Relaxed structures from a DFT study of Li on Ga's site at the threading screw (c-type) dislocation in GaN (P63mc)

They can include metastable forms and reference structures, such as a clean host or a free molecule. Learned potentials proposed many of the starting structures, and made any amorphous part.

The defect in the dipole's cell (Ga335LiN336, charge -2), relaxed in r2SCAN:
672
Lattice="17.5781 -19.2567 2.5678 20.6375 19.2567 -2.5087 0 0 10.3674" pbc="T T T"
N 15.382 13.301 -1.416
N 16.969 10.534 -1.349
N 23.317 10.56 -1.299
N 24.898 13.327 -1.289
N 20.142 10.551 -1.246
N 18.548 13.314 -1.202
N 21.724 13.323 -1.165
N 20.114 16.087 -0.96
N 23.292 16.093 -0.993
Ga 13.752 8.703 -0.925
Ga 26.534 8.714 -0.875
Ga 15.348 11.461 -0.816
Ga 15.347 5.952 -0.661
Ga 24.943 5.972 -0.663
Ga 16.945 8.706 -0.689
Ga 23.34 8.721 -0.66
Ga 24.93 11.472 -0.727
Ga 20.141 8.717 -0.598
Ga 18.538 11.464 -0.628
Ga 21.735 11.469 -0.598
Ga 16.93 14.224 -0.597
Ga 18.547 5.964 -0.508
Ga 21.744 5.975 -0.506
Ga 20.124 14.218 -0.471
Ga 23.32 14.222 -0.511
N 4.249 3.24 -0.251
Ga 16.958 3.215 -0.325
Ga 20.153 3.225 -0.273
Ga 23.343 3.239 -0.336
Ga 18.504 16.97 -0.265
Ga 21.696 16.968 -0.233
Ga 12.197 0.463 0.023
Ga 15.387 0.469 -0.005
Ga 18.572 0.473 0.008
Ga 21.745 0.485 0.017
Ga 24.889 0.516 -0.008
N 32.858 3.277 -0.017
N 7.494 3.23 0.059
N 9.261 0.39 0.235
Ga 2.627 2.288 0.229
Ga 23.39 -2.26 0.377
Ga 5.824 2.286 0.353
Ga 34.406 2.294 0.37
Ga 13.827 -2.282 0.486
N 9.051 5.949 0.5
N 31.22 5.978 0.494
Ga 26.57 -2.231 0.594
N 29.46 3.275 0.715
N 10.62 8.702 0.688
Ga 24.984 -5.013 0.773
N 8.948 -3.144 0.782
Li 31.25 2.495 0.814
N 10.737 3.214 0.807
Ga 32.866 4.995 0.839
N 29.654 8.742 0.751
N 7.431 -5.925 0.926
Ga 12.244 -5.024 0.914
Ga 10.634 -2.244 0.942
Ga 9.048 2.386 0.872
Ga 7.391 5.032 0.871
N 12.221 5.944 0.969
N 28.044 6.001 0.955
N 13.793 8.696 1.031
Ga 10.65 -7.775 1.15
Ga 26.569 -7.781 1.07
N 31.378 -3.159 1.098
Ga 8.986 7.78 1.145
N 26.479 8.745 1.08
N 15.393 11.439 1.137
Ga 28.156 -4.991 1.163
N 24.899 11.502 1.228
N 5.813 -3.164 1.318
N 15.373 5.92 1.297
N 24.901 5.958 1.292
N 16.966 8.686 1.265
N 23.315 8.722 1.294
N 18.557 11.462 1.325
Ga 29.742 -7.782 1.429
Ga 9.063 -4.986 1.369
N 13.8 3.138 1.438
N 26.47 3.175 1.361
Ga 10.582 5.026 1.388
Ga 29.694 5.015 1.351
N 18.553 5.933 1.447
N 21.731 5.948 1.449
N 20.141 8.706 1.356
N 21.728 11.48 1.355
N 16.982 14.222 1.356
N 23.31 14.254 1.444
Ga 7.48 -7.776 1.507
N 34.515 -3.161 1.488
Ga 29.752 -2.159 1.492
Ga 12.164 7.789 1.53
N 20.142 14.237 1.482
Ga 31.329 -5.016 1.647
N 16.972 3.167 1.632
N 23.327 3.183 1.621
Ga 28.11 7.811 1.565
Ga 13.758 10.541 1.632
N 7.161 -0.371 1.666
N 28.238 0.374 1.697
N 20.153 3.18 1.683
Ga 26.522 10.568 1.726
N 18.555 16.998 1.688
N 21.716 17.004 1.722
Ga 5.876 -5.033 1.788
N 1.017 -0.406 1.847
N 4.161 -0.39 1.805
N 32.836 -0.327 1.83
Ga 28.165 2.331 1.83
Ga 26.54 5.051 1.829
Ga 15.349 7.785 1.833
Ga 15.37 13.263 1.815
Ga 7.394 -2.253 1.893
N 36.052 -0.401 1.901
Ga 13.753 5.03 1.866
Ga 24.936 7.807 1.858
Ga 16.952 10.53 1.881
Ga 23.336 10.559 1.93
Ga 24.927 13.319 1.939
N 29.535 -0.253 2.036
N 12.251 0.292 1.978
N 15.414 0.397 1.951
N 18.589 0.42 1.964
N 21.774 0.426 1.974
N 24.973 0.416 1.955
Ga 18.548 7.792 1.995
Ga 21.743 7.804 2.004
Ga 20.142 10.547 1.984
Ga 18.543 13.29 2.025
Ga 32.89 -2.248 2.101
Ga 12.23 2.221 2.055
Ga 16.953 5.044 2.097
Ga 23.346 5.057 2.091
Ga 21.732 13.303 2.064
N 18.614 -16.023 2.248
Ga 4.244 -2.279 2.187
N 2.617 2.353 2.186
Ga 20.151 5.052 2.165
Ga 23.318 16.059 2.233
N 15.409 -16.03 2.305
N 17.018 -2.334 2.281
N 20.21 -2.324 2.262
N 23.413 -2.322 2.337
Ga 8.804 0.345 2.31
Ga 15.383 2.29 2.319
Ga 24.953 2.318 2.29
N 5.803 2.38 2.303
N 34.419 2.368 2.343
Ga 20.123 16.047 2.267
N 13.838 -2.357 2.438
Ga 18.569 2.302 2.399
Ga 21.759 2.311 2.4
N 17.003 -13.286 2.503
N 20.212 -13.284 2.51
N 18.615 -5.067 2.486
N 21.813 -5.062 2.531
N 18.609 -10.546 2.607
N 17.014 -7.806 2.633
N 20.213 -7.805 2.616
N 15.42 -5.076 2.588
N 26.649 -2.34 2.574
Ga 2.59 0.463 2.585
Ga 5.712 0.474 2.585
Ga 31.306 0.679 2.594
N 13.799 -13.261 2.659
N 23.424 -13.29 2.69
N 15.408 -10.54 2.688
N 21.815 -10.546 2.682
N 25.01 -5.051 2.729
Ga 17.009 -0.45 2.702
Ga 20.19 -0.442 2.704
Ga 23.383 -0.428 2.729
Ga 26.599 -0.416 2.732
Ga 34.446 0.468 2.654
Ga 37.635 0.457 2.655
Ga 17.005 -16.972 2.797
N 13.813 -7.81 2.801
N 23.413 -7.801 2.75
Ga 13.847 -0.456 2.755
N 8.963 2.272 2.829
N 31.135 2.538 2.79
N 7.421 5.06 2.825
N 32.845 5.112 2.81
N 25.015 -10.553 2.912
N 12.198 -10.528 2.919
N 12.233 -5.086 2.866
N 10.681 -2.418 2.902
N 26.602 -7.802 3.026
Ga 18.621 -3.198 2.979
Ga 21.81 -3.186 3.012
Ga 4.195 3.211 2.974
Ga 15.402 -14.231 3.119
Ga 18.599 -14.223 3.057
Ga 21.789 -14.221 3.146
N 10.61 -7.764 3.107
N 28.203 -5.067 3.121
Ga 15.446 -3.208 3.07
Ga 10.716 -0.533 3.109
N 9.031 7.765 3.103
Ga 17.011 -11.473 3.237
Ga 20.199 -11.466 3.239
Ga 17.03 -5.958 3.206
Ga 20.212 -5.949 3.181
Ga 25.013 -3.16 3.177
Ga 32.821 3.226 3.234
Ga 15.431 -8.718 3.346
Ga 18.613 -8.712 3.257
Ga 21.798 -8.706 3.32
Ga 23.396 -5.939 3.304
N 9.011 -4.987 3.33
Ga 7.373 3.179 3.271
N 29.611 5.073 3.315
Ga 13.826 -11.467 3.392
Ga 23.382 -11.468 3.4
N 29.787 -7.801 3.386
Ga 13.854 -5.973 3.389
Ga 12.303 -3.238 3.369
N 29.935 -2.478 3.437
N 10.627 4.971 3.35
Ga 24.976 -8.71 3.531
N 7.433 -7.749 3.465
N 12.205 7.751 3.488
N 28.062 7.813 3.524
Ga 12.237 -8.707 3.578
Ga 26.563 -5.948 3.589
N 31.42 -5.09 3.597
N 13.793 10.525 3.588
Ga 10.647 -11.477 3.693
Ga 10.655 -5.934 3.734
N 5.846 -4.978 3.747
Ga 28.203 -3.225 3.671
Ga 8.978 5.926 3.724
Ga 31.28 5.948 3.712
N 26.487 10.572 3.682
N 27.956 2.259 3.798
N 13.797 4.987 3.824
N 26.463 5.047 3.789
N 15.379 7.763 3.789
N 24.897 7.805 3.814
N 16.97 10.531 3.835
N 15.386 13.293 3.767
Ga 9.064 -8.696 3.913
Ga 28.153 -8.71 3.857
N 7.43 -2.17 3.852
Ga 29.653 3.218 3.895
N 18.556 7.778 3.948
Ga 10.574 8.701 3.915
N 20.144 10.549 3.937
N 23.316 10.562 3.884
N 24.897 13.331 3.895
Ga 29.754 -5.96 4.008
Ga 9.078 -3.165 3.986
N 33.002 -2.266 4.045
N 12.242 2.18 4
Ga 10.564 3.139 4
N 23.308 5.04 4.045
N 21.728 7.794 3.958
Ga 29.703 8.719 3.977
N 18.554 13.305 3.979
N 21.725 13.322 4.019
N 4.256 -2.232 4.143
Ga 29.753 -0.681 4.089
N 16.969 5.013 4.052
N 20.142 5.028 4.119
Ga 7.478 -5.931 4.153
N 24.875 2.283 4.243
Ga 12.155 5.934 4.195
Ga 28.113 5.976 4.185
N 20.121 16.081 4.223
N 23.294 16.094 4.19
Ga 31.402 -3.293 4.347
N 15.384 2.249 4.273
Ga 13.752 8.702 4.259
Ga 26.525 8.73 4.311
N 18.56 2.267 4.354
N 21.729 2.277 4.354
Ga 15.349 11.456 4.368
Ga 5.894 -3.176 4.543
N 2.645 0.502 4.538
N 5.849 0.535 4.518
Ga 15.347 5.952 4.523
Ga 24.933 5.982 4.52
Ga 16.945 8.704 4.495
Ga 23.335 8.725 4.523
Ga 24.927 11.477 4.458
N 31.318 0.408 4.587
N 34.506 0.495 4.606
N 37.676 0.495 4.609
Ga 26.525 3.248 4.581
Ga 20.141 8.716 4.586
Ga 18.54 11.459 4.556
Ga 21.734 11.469 4.585
Ga 16.939 14.208 4.587
Ga 34.524 -3.223 4.71
N 13.778 -0.505 4.712
N 16.978 -0.487 4.657
N 20.159 -0.48 4.658
N 23.314 -0.479 4.681
N 26.398 -0.487 4.692
Ga 13.744 3.202 4.661
Ga 18.546 5.964 4.676
Ga 21.741 5.976 4.678
Ga 20.127 14.214 4.713
Ga 23.321 14.223 4.673
N 17 -16.912 4.755
Ga 23.335 3.241 4.849
N 18.601 -3.223 4.935
Ga 7.503 -0.404 4.905
Ga 28.016 0.519 4.892
N 4.249 3.24 4.932
Ga 16.957 3.215 4.859
Ga 20.15 3.225 4.911
Ga 18.512 16.96 4.921
N 18.603 -14.173 5.013
N 15.395 -3.228 5.027
N 21.805 -3.221 4.969
Ga 32.895 -0.495 5.018
Ga 4.252 -0.448 5.038
Ga 21.699 16.967 4.951
N 15.403 -14.172 5.078
N 21.8 -14.167 5.1
N 20.213 -5.962 5.136
N 25.015 -3.219 5.137
Ga 1.048 -0.458 5.075
Ga 36.075 -0.465 5.126
N 10.464 -0.402 5.09
N 17.007 -11.438 5.192
N 20.209 -11.437 5.192
N 18.611 -8.701 5.211
N 17.008 -5.962 5.161
Ga 12.198 0.463 5.207
Ga 15.387 0.47 5.179
Ga 18.572 0.473 5.191
Ga 21.745 0.485 5.2
Ga 24.891 0.515 5.174
N 7.494 3.229 5.242
N 32.83 3.231 5.206
N 13.807 -11.427 5.348
N 15.408 -8.697 5.3
N 21.815 -8.704 5.275
N 13.798 -5.957 5.346
N 23.419 -5.964 5.261
N 12.169 -3.202 5.333
N 23.41 -11.45 5.354
N 9.262 0.39 5.419
Ga 2.626 2.289 5.413
Ga 15.39 -16.057 5.523
Ga 18.589 -16.051 5.475
N 12.2 -8.693 5.535
N 25.014 -8.721 5.487
N 26.616 -5.966 5.548
Ga 17.011 -2.281 5.51
Ga 20.2 -2.276 5.489
Ga 5.824 2.286 5.537
N 28.238 -3.191 5.627
Ga 23.389 -2.26 5.561
Ga 34.455 2.268 5.56
Ga 17.002 -13.305 5.73
Ga 20.188 -13.297 5.738
N 10.605 -11.447 5.652
N 10.592 -5.929 5.693
Ga 18.614 -5.032 5.716
Ga 13.827 -2.281 5.67
N 9.051 5.947 5.683
N 31.225 5.965 5.674
Ga 18.604 -10.545 5.836
N 28.199 -8.73 5.815
Ga 20.205 -7.786 5.846
Ga 15.428 -5.037 5.819
Ga 21.801 -5.026 5.759
Ga 26.57 -2.229 5.776
Ga 31.267 2.236 5.82
Ga 13.822 -13.296 5.88
Ga 23.373 -13.303 5.916
Ga 15.422 -10.545 5.918
Ga 21.791 -10.543 5.911
N 9.02 -8.691 5.869
Ga 17.019 -7.789 5.864
N 29.577 3.199 5.854
N 10.619 8.699 5.872
N 29.658 8.732 5.934
Ga 13.833 -7.791 6.031
Ga 23.391 -7.784 5.979
N 29.795 -5.958 5.965
Ga 24.984 -5.013 5.955
N 8.949 -3.143 5.965
N 10.737 3.214 5.991
Ga 32.87 5.013 6.046
Ga 24.977 -10.554 6.139
Ga 12.236 -10.545 6.146
N 7.431 -5.921 6.11
Ga 12.245 -5.022 6.098
Ga 10.635 -2.243 6.126
Ga 9.048 2.386 6.056
Ga 7.391 5.032 6.055
N 28.073 5.96 6.143
N 12.221 5.943 6.152
N 13.794 8.693 6.215
Ga 10.651 -7.77 6.334
Ga 26.567 -7.784 6.252
Ga 28.15 -5.004 6.345
N 31.397 -3.178 6.275
Ga 8.985 7.779 6.328
N 26.49 8.73 6.267
N 15.395 11.432 6.321
N 16.968 8.683 6.449
N 24.903 11.496 6.413
N 5.814 -3.162 6.502
N 26.514 3.164 6.542
Ga 29.721 4.989 6.537
N 15.373 5.919 6.48
N 24.911 5.95 6.476
N 20.144 8.702 6.54
N 23.32 8.718 6.478
N 18.561 11.456 6.509
N 21.731 11.478 6.539
N 16.99 14.206 6.54
Ga 29.742 -7.785 6.613
Ga 9.063 -4.984 6.553
N 13.801 3.138 6.622
Ga 10.582 5.025 6.572
N 18.555 5.931 6.631
N 21.736 5.945 6.633
N 23.313 14.252 6.628
Ga 7.479 -7.771 6.691
N 34.536 -3.185 6.663
Ga 29.729 -2.225 6.653
Ga 12.164 7.788 6.714
Ga 28.121 7.789 6.75
N 20.144 14.234 6.667
Ga 31.333 -5.027 6.838
N 16.974 3.166 6.816
N 23.34 3.181 6.806
Ga 13.758 10.538 6.816
N 7.163 -0.37 6.85
N 28.232 0.348 6.863
N 20.157 3.179 6.867
Ga 26.526 10.56 6.91
N 18.553 16.993 6.875
N 21.716 17.002 6.906
Ga 5.876 -5.031 6.972
N 1.024 -0.408 7.03
N 4.164 -0.389 6.989
N 32.911 -0.398 6.973
Ga 28.178 2.292 7.05
Ga 13.753 5.029 7.05
Ga 26.547 5.041 7.02
Ga 15.349 7.784 7.017
Ga 24.94 7.802 7.044
Ga 15.372 13.258 6.999
Ga 7.395 -2.252 7.076
N 36.072 -0.413 7.084
N 15.415 0.397 7.135
N 18.59 0.42 7.148
N 24.979 0.41 7.137
Ga 16.954 10.527 7.065
Ga 23.338 10.556 7.114
Ga 24.929 13.316 7.123
N 29.508 -0.321 7.183
N 12.252 0.292 7.162
N 21.776 0.426 7.157
Ga 12.231 2.221 7.239
Ga 18.549 7.79 7.179
Ga 21.746 7.801 7.189
Ga 20.145 10.544 7.168
Ga 18.547 13.283 7.21
Ga 21.734 13.302 7.248
Ga 32.916 -2.294 7.29
Ga 16.954 5.043 7.281
Ga 20.154 5.051 7.35
Ga 23.351 5.055 7.277
N 18.613 -16.02 7.431
Ga 4.245 -2.279 7.371
N 20.209 -2.324 7.446
N 2.62 2.352 7.369
Ga 23.318 16.058 7.417
N 15.404 -16.021 7.481
N 17.017 -2.334 7.465
N 23.41 -2.323 7.52
Ga 8.805 0.345 7.494
Ga 15.384 2.29 7.503
Ga 24.967 2.312 7.473
N 34.453 2.341 7.515
N 5.805 2.38 7.487
Ga 20.122 16.047 7.451
N 13.838 -2.358 7.622
Ga 18.571 2.302 7.583
Ga 21.766 2.31 7.584
N 17.002 -13.286 7.686
N 20.212 -13.284 7.693
N 18.614 -5.068 7.67
N 21.81 -5.062 7.714
N 13.794 -13.282 7.839
N 18.608 -10.547 7.791
N 17.012 -7.809 7.817
N 20.212 -7.805 7.8
N 15.42 -5.077 7.772
N 26.642 -2.349 7.756
Ga 34.467 0.443 7.846
Ga 2.594 0.463 7.77
Ga 5.713 0.474 7.769
Ga 31.375 0.483 7.82
Ga 37.644 0.455 7.84
N 31.256 2.373 7.816
N 23.423 -13.292 7.873
N 15.405 -10.547 7.872
N 21.814 -10.547 7.866
N 23.411 -7.803 7.934
N 25.005 -5.056 7.911
Ga 13.847 -0.457 7.939
Ga 17.01 -0.451 7.886
Ga 20.19 -0.442 7.888
Ga 23.385 -0.429 7.913
Ga 26.601 -0.426 7.927
Ga 17.007 -16.971 7.979
N 13.813 -7.812 7.985
N 8.964 2.272 8.013
N 7.421 5.06 8.009
N 32.843 5.09 7.985
N 25.013 -10.557 8.095
N 12.198 -10.535 8.103
N 12.233 -5.088 8.05
N 10.681 -2.419 8.086
Ga 18.6 -14.222 8.242
N 26.596 -7.814 8.208
Ga 18.62 -3.198 8.163
Ga 21.808 -3.187 8.196
Ga 4.197 3.212 8.159
Ga 15.409 -14.23 8.31
Ga 21.788 -14.221 8.33
N 10.61 -7.768 8.291
N 28.185 -5.099 8.302
Ga 15.446 -3.209 8.254
Ga 10.716 -0.534 8.293
N 9.031 7.766 8.287
Ga 17.012 -11.474 8.422
Ga 20.198 -11.467 8.423
Ga 18.613 -8.713 8.441
Ga 17.029 -5.96 8.39
Ga 20.21 -5.95 8.365
Ga 25.006 -3.165 8.36
Ga 32.858 3.192 8.447
Ga 15.429 -8.722 8.53
Ga 21.796 -8.707 8.504
Ga 23.392 -5.941 8.488
N 9.011 -4.989 8.514
Ga 7.374 3.179 8.455
N 10.627 4.972 8.534
N 29.647 4.98 8.496
Ga 13.824 -11.476 8.577
Ga 23.381 -11.47 8.584
N 7.435 -7.753 8.648
N 29.785 -7.808 8.57
Ga 13.854 -5.975 8.573
Ga 12.303 -3.24 8.553
N 29.898 -2.583 8.569
Ga 24.971 -8.716 8.715
N 12.206 7.752 8.672
N 28.075 7.78 8.705
Ga 12.238 -8.712 8.762
Ga 26.55 -5.964 8.776
N 31.421 -5.106 8.786
N 13.793 10.528 8.773
Ga 10.649 -11.484 8.88
Ga 10.655 -5.937 8.918
N 5.847 -4.979 8.931
Ga 28.173 -3.262 8.858
Ga 8.978 5.927 8.908
Ga 31.285 5.923 8.906
N 26.491 10.56 8.865
Ga 28.151 -8.714 9.041
N 7.43 -2.171 9.035
N 27.982 2.206 8.995
N 13.797 4.987 9.008
N 26.475 5.025 8.973
N 15.379 7.764 8.973
N 24.903 7.796 8.997
Ga 9.065 -8.703 9.097
N 18.557 7.779 9.132
N 21.73 7.794 9.142
Ga 10.574 8.703 9.099
Ga 29.75 -5.967 9.19
Ga 9.078 -3.167 9.17
N 33.01 -2.314 9.228
Ga 29.695 -0.796 9.216
N 12.242 2.18 9.184
Ga 10.564 3.139 9.183
Ga 29.696 3.132 9.201
N 16.969 5.013 9.236
N 23.312 5.038 9.229
Ga 29.705 8.708 9.162
Ga 7.478 -5.934 9.337
N 4.256 -2.232 9.327
N 20.144 5.028 9.303
N 24.885 2.28 9.422
Ga 12.155 5.934 9.379
Ga 28.135 5.935 9.373
Ga 31.39 -3.296 9.525
N 15.385 2.249 9.457
N 18.561 2.267 9.537
N 21.733 2.277 9.537
Ga 5.894 -3.177 9.726
N 31.25 0.162 9.663
N 2.643 0.501 9.723
N 5.848 0.535 9.702
N 16.978 -0.488 9.841
N 20.159 -0.48 9.842
N 34.477 0.483 9.8
N 37.668 0.491 9.794
Ga 13.745 3.202 9.844
Ga 26.549 3.228 9.775
N 17.009 -16.915 9.935
Ga 34.526 -3.238 9.896
N 13.777 -0.505 9.896
N 23.312 -0.479 9.865
N 26.39 -0.493 9.889
N 18.601 -3.224 10.119
Ga 7.502 -0.404 10.088
Ga 28.039 0.469 10.095
N 18.604 -14.173 10.197
N 15.394 -3.229 10.211
N 21.805 -3.222 10.153
Ga 32.856 -0.498 10.214
Ga 4.251 -0.449 10.222
N 15.403 -14.179 10.265
N 21.8 -14.166 10.283
N 17.007 -5.964 10.345
N 20.213 -5.962 10.32
N 25.015 -3.222 10.321
Ga 1.044 -0.458 10.258
Ga 36.059 -0.463 10.309
N 10.464 -0.403 10.274
N 17.006 -11.44 10.376
N 20.208 -11.437 10.376
N 18.611 -8.702 10.395
N 23.419 -5.965 10.445
N 23.41 -11.45 10.538
N 13.805 -11.437 10.53
N 15.406 -8.7 10.484
N 21.815 -8.704 10.459
N 13.798 -5.96 10.53
N 12.168 -3.203 10.517
Ga 15.401 -16.066 10.718
Ga 18.593 -16.052 10.66
N 12.199 -8.7 10.719
N 25.015 -8.721 10.672
N 26.617 -5.963 10.736
Ga 17.011 -2.282 10.694
Ga 20.2 -2.276 10.673
N 10.605 -11.467 10.836
N 28.246 -3.176 10.823
Ga 17.001 -13.306 10.916
Ga 20.188 -13.297 10.922
N 10.592 -5.932 10.877
Ga 18.613 -5.033 10.9
Ga 21.802 -5.026 10.943
Ga 18.603 -10.546 11.021
N 28.199 -8.729 10.999
Ga 17.018 -7.791 11.047
Ga 20.205 -7.786 11.03
Ga 15.427 -5.038 11.002
Ga 13.817 -13.308 11.074
Ga 23.373 -13.302 11.1
Ga 15.419 -10.549 11.102
Ga 21.791 -10.543 11.095
N 9.021 -8.7 11.053
N 29.793 -5.956 11.148
Ga 13.831 -7.794 11.215
Ga 23.391 -7.784 11.163
Ga 12.234 -10.554 11.33
Ga 24.978 -10.553 11.323
